Computed values

compound, space group, case, theory, remark, isotropic ¹¹⁹Sn hyperfine coupling a [MHz], axial ¹¹⁹Sn hyperfine coupling b (A∥ = a + 2b) [MHz]
rutile stannic oxide, P42/mnm, "tin–oxygen divacancy, charge -1, spin 1/2, about C1 symmetry, nucleus: Sn with 6 O at 2.06 to 2.09 Å, 3.58 Å from the atom with the most spin", r2SCAN on HSE06 geometries, the isotropic part lacks core polarization, 34.1, -0.99